Calculated properties

1. monoclinic hafnium(IV) oxide (P21/c, monoclinic), iridium interstitial defect, spin-polarized, total moment 1 μB at charge state 0 and 0 μB at charge state -1, not the lowest-energy structure but a metastable one at charge state -1: DD-r2SCAN (remark: one charge is never the lowest (negative U); the host also self-traps holes; such values missed their lab check) E_em^vert (h⁺ capture, initial q = -1) 3.16 eV, vertical absorption energy for exciting a valence band electron to the defect at charge 0 5.96 eV